{"compound": "WMoS2Se2", "space_group": "P3m1", "system": "Sc substituting for W, 1 in 4", "method": "vdW-DF2", "theoretical gap between filled and empty levels [eV]": 0.000}
{"compound": "graphite (C)", "space_group": "P63/mmc", "system": "neutral C vacancy (site 2 of 2), 36-atom cell", "method": "HSE03", "remark": "doubtful: the moment doesn't fit the electron count, so bands are partly filled on this k-mesh", "theoretical gap between filled and empty levels [eV]": 0.000, "net spin moment of the cell [μB]": 1, "largest spin moment on one atom [μB]": 0.113}
{"compound": "Ga₃Al₂PAs₄", "space_group": "R3m, no. 160", "system": "S_{As} center (site 4 of 4), 25% S doping", "method": "DFT (LDA)", "theoretical gap between filled and empty levels [eV]": 0.000}
{"compound": "SnPbSi₂Ge₄", "space_group": "I-4, no. 82", "system": "neutral Siᵢ center, periodic cell with 32 atoms", "method": "revTPSS", "theoretical gap between filled and empty levels [eV]": 0.000}
{"compound": "Si3Ge5", "space_group": "P-42m", "system": "neutral Ge vacancy (next to 4 Ge), under -1% of biaxial strain in the (001) plane, 32-atom cell", "method": "DFT-PBEsol", "theoretical gap between filled and empty levels [eV]": 0.000}
{"compound": "ZnWO4", "space_group": "P2/c", "system": "N substituting for O (2-fold site), 1 in 16", "method": "hybrid DFT (HSE06)", "theoretical gap between filled and empty levels [eV]": 1.869, "net spin moment of the cell [μB]": 1, "largest spin moment on one atom [μB]": 0.573}
{"compound": "cadmium(II) oxide", "space_group": "P4₂/mnm, no. 136", "system": "Ga_{Cd} center, on 1 of 16 sublattice sites", "method": "DFT-PBEsol", "theoretical gap between filled and empty levels [eV]": 0.000}
{"compound": "SnSi2CGe2", "space_group": "P3m1", "system": "neutral Sn vacancy, 24-atom cell", "method": "hybrid DFT (HSE06)", "remark": "doubtful: the moment doesn't fit the electron count, so bands are partly filled on this k-mesh", "theoretical gap between filled and empty levels [eV]": 0.000, "net spin moment of the cell [μB]": 1.5, "largest spin moment on one atom [μB]": 0.192}
{"compound": "Sc₅InN₆", "space_group": "P-3m1, no. 164", "system": "Si_{N} center (site 3 of 3), 4.17% Si doping", "method": "DFT (r2SCAN)", "theoretical gap between filled and empty levels [eV]": 0.000}
{"compound": "silicon", "space_group": "Ia-3, no. 206", "system": "Sn_{Si} center, on 1 of 32 sublattice sites", "method": "GFN1-xTB (tight binding)", "theoretical gap between filled and empty levels [eV]": 0.000}
{"compound": "Mo2SSe2Te", "space_group": "P3m1", "system": "under +1.6% of biaxial strain in the (0001) plane", "method": "optB86b-vdW", "theoretical gap between filled and empty levels [eV]": 0.162}
{"compound": "GeSi₅N₈", "space_group": "I-4, no. 82", "system": "neutral Nᵢ center, periodic cell with 28 atoms", "method": "PBE0", "theoretical gap between filled and empty levels [eV]": 3.033, "net spin moment of the cell [μB]": 1, "largest spin moment on one atom [μB]": 0.205}
{"compound": "lithium hydroxide", "system": "neutral Vac_{H} center in a sheet, periodic cell with 24 atoms", "method": "HSE03", "theoretical gap between filled and empty levels [eV]": 3.278, "net spin moment of the cell [μB]": 1, "largest spin moment on one atom [μB]": 0.731}
{"compound": "Ge3Si", "space_group": "C2/m", "system": "Bi substituting for Ge (site 3 of 3), 16.7% Bi", "method": "DFT-PBE", "theoretical gap between filled and empty levels [eV]": 0.000}
{"compound": "ReO3-type tungsten(VI) oxide", "system": "N_{O} center, on 1 of 24 sublattice sites", "method": "DFT-PBE", "theoretical gap between filled and empty levels [eV]": 0.000}
{"compound": "Ag₂Ta₈O₂₁", "space_group": "C2/m, no. 12", "system": "neutral Vac_{Ta} center (site 1 of 4), periodic cell with 31 atoms", "method": "DFT (r2SCAN)", "theoretical gap between filled and empty levels [eV]": 0.000}
{"compound": "marcasite-type osmium diantimonide", "system": "Ta_{Os} center, on 1 of 8 sublattice sites", "method": "DFT (r2SCAN)", "theoretical gap between filled and empty levels [eV]": 0.000}
{"compound": "CdZn₅S₃Te₃", "space_group": "P3m1, no. 156", "method": "vdW-DF-cx", "theoretical gap between filled and empty levels [eV]": 0.000}
{"compound": "As₃SbSe₃Te₃", "space_group": "P1, no. 1", "method": "revPBE", "theoretical gap between filled and empty levels [eV]": 0.145}
{"compound": "Cd₄SeTe₃", "space_group": "R3m, no. 160", "system": "In_{Cd} center (site 1 of 4), 25% In doping", "method": "DFT-PBEsol", "theoretical gap between filled and empty levels [eV]": 0.000}
{"compound": "SnGe2", "space_group": "P-6m2", "system": "neutral Ge-on-Sn antisite (next to 3 Ge and 1 Sn), 36-atom cell", "method": "HSE06+D3(BJ)", "theoretical gap between filled and empty levels [eV]": 0.161}
{"compound": "Pb₅Sn₂S₄Se₃", "space_group": "Imm2, no. 44", "system": "P_{S} center (site 3 of 4), 12.5% P doping", "method": "r2SCAN+rVV10", "theoretical gap between filled and empty levels [eV]": 0.000}
{"compound": "In₂Ga₄Sb₃As₃", "space_group": "P3m1, no. 156", "method": "DFT-PBE", "theoretical gap between filled and empty levels [eV]": 0.000}
{"compound": "Mg₂CdZnS₄", "space_group": "R3m, no. 160", "system": "Sb_{S} center (next to 1 Mg and 3 Zn), on 1 of 16 sublattice sites", "method": "HSEsol", "theoretical gap between filled and empty levels [eV]": 0.000}